DFT results

formula & space group & theory & remark & calculated band-gap energy [eV] & expt. \\
\hline
tetragonal PtNiS2 & No. 84 & HSE06 & - & 1.0 & - \\
orthorhombic InAuSr & No. 62 & r2SCAN & - & 0.0 & - \\
tetragonal NiTa3 & No. 82 & PBE & - & 0.0 & - \\
tetragonal GaCd2AgTe4 & No. 121 & HSE06 & - & 1.4 & - \\
CsBiF6 & R-3 & r²SCAN+rVV10 & - & 3.9 & - \\
Sm4N & Pm-3m & r2SCAN & 4f levels left out & 0.0 & - \\
tetragonal CsAuBr3 perovskite & I4/mmm & HSE06 & - & 0.7 & band gap 1.6 eV \\
monoclinic Hg2Cu3S2Cl3 & No. 12 & HSE06 & - & 1.8 & - \\
orthorhombic HfAuKTe3 & No. 63 & r2SCAN & - & 0.0 & - \\
tetragonal Mg2Rb3F7 & No. 139 & PBE0 & - & 9.5 & - \\
Ca2CeYO5 & Cmcm & r²SCAN+U & - & 0.9 & - \\
SrBiCuTe3 & Cmcm & r²SCAN+rVV10 & - & 0.9 & - \\
tetragonal Cs2O (cesium monoxide) & No. 137 & PBE & - & 1.0 & Cs2O (R-3m): band gap 2.0 eV (n-type) \\
double perovskite UMgBa2O6 & - & r²SCAN+U & - & 2.6 & - \\
hexagonal RbCdBr3 (rubidium cadmium tribromide) & No. 194 & HSE06 & - & 4.0 & - \\
hexagonal RbCsS & No. 194 & HSEsol & - & 2.9 & - \\
rhombohedral Ti2PbCaO6 & No. 146 & HSE06 & - & 3.5 & - \\
hexagonal ErHTe & No. 187 & GW (G₀W₀@r²SCAN) & 4f levels left out & 2.6 & - \\
rhombohedral TlLi3Cl6 & No. 146 & r²SCANh & - & 3.5 & - \\
cubic In2SiBr6 & No. 225 & HSE06 & - & 1.6 & - \\
LaCuMgTe3 & Cmcm & HSE06 & - & 1.1 & - \\
beta-selenious anhydride & - & HSE06 & - & 5.2 & - \\
tetragonal Zn4RbP3 & No. 123 & r²SCANh & - & 1.0 & - \\
Rb2HgSiTe4 & I-42m & HSE06 & - & 1.7 & - \\
monoclinic KI3 (potassium triiodide) & No. 12 & PBE & - & 0.9 & - \\
tetragonal Lu2LiNaO4 & No. 119 & HSE06 & - & 5.7 & - \\
hexagonal YLiB2C6 & No. 187 & r2SCAN & - & 0.0 & - \\
monoclinic AgCsCl4 & No. 15 & PBE & - & 1.2 & - \\
tetragonal Be3As2 (beryllium arsenide) & No. 142 & r²SCAN+rVV10 & - & 1.0 & - \\
triclinic ZnHg3Cl4 & No. 2 & HSE06 & - & 2.5 & - \\
monoclinic TaMg2O3F3 & No. 8 & r2SCAN & - & 4.1 & - \\
monoclinic AuBiTe & No. 15 & r²SCAN+rVV10 & - & 0.0 & - \\